DFT results

Pt2Cu3Ag3 (space group Fmmm)
functional: EAM (force field)
remark: doubtful: the cell and its end members may not have kept one structure
excess enthalpy over a mechanical mixture of Pm-3m PtCu3 and Pm-3m PtAg3: 67.64 meV per atom